{"formula": "GaRuF6", "sg": "R-3, rhombohedral", "case": "neutral copper at an interstitial site, 32-site supercell", "xc": "rev-vdW-DF2+U", "total magnetic moment per cell [μ_B]": 3, "max. atomic spin moment m_s [μ_B]": 0.653}
{"formula": "TiAl2MgO6", "sg": "R3, rhombohedral", "case": "hydrogen incorporated on the oxygen sublattice (site 1 of 2), 1 out of 24", "xc": "r2SCAN", "ΔE_sub [eV]": 5.6}
{"formula": "Mo2HfO8", "case": "two-dimensional crystal", "xc": "HSE12", "E_vac − E_VBM [eV]": 10.3}
{"formula": "HfBaAs2O8", "sg": "P-3, trigonal", "xc": "vdW-DF2", "remark": "doubtful: it includes the strain energy of another functional's geometry", "heat of formation [eV/atom]": -2.2}
{"formula": "Co3Cu2Al8", "sg": "Cmmm", "case": "(110) surface, 6.5 Å film", "xc": "LDA", "WF [eV]": 4.3}
{"formula": "AgPd2V", "sg": "P4/mmm, tetragonal", "case": "(110) surface, 3.9 Å thin film", "xc": "PBEsol", "magnetization M [μB/atom]": 0.4}
{"formula": "CuNa2F4", "sg": "P2_1/c, monoclinic", "case": "(010) surface, 13.8 Å thin film", "xc": "r2SCAN", "computed electronic band gap [eV]": 1.6}
{"formula": "CaAuZn3", "sg": "I4mm", "xc": "PBEsol", "DOS near E_F (about ±0.2 eV) [states/eV per atom]": 0.452}